formula; case; functional; remark; impurity segregation energy with respect to the substitutional position in bulk Mo (negative = attractive) [eV]
Ar impurity at the Σ9 (221)[1-10] symmetric tilt grain boundary in body-centered cubic Mo; substituting on the most compressed Mo site, one solute atom per 0.89 nm²; r²SCAN; "this method missed its lab check; the solute relaxes over 1 Å off that site"; -1.97